crystal; symmetry; system; functional; result
Rb2NaHoF6; I4/m; mobile electrons; r²SCAN with spin–orbit coupling; "Seebeck coefficient at 900 K (doping 1e+18 per cm³) -548 μV/K; Seebeck coefficient at 900 K (doping 1e+19 per cm³) -351 μV/K; Seebeck coefficient at 900 K (doping 1e+20 per cm³) -167 μV/K"
Sc2(SeO3)3; P63/m; electrons; r²SCAN with spin–orbit coupling; "Seebeck coefficient at 900 K (doping 1e+18 per cm³) -681 μV/K; Seebeck coefficient at 900 K (doping 1e+19 per cm³) -483 μV/K; Seebeck coefficient at 900 K (doping 1e+20 per cm³) -287 μV/K; Seebeck coefficient at 900 K (doping 1e+21 per cm³) -108 μV/K"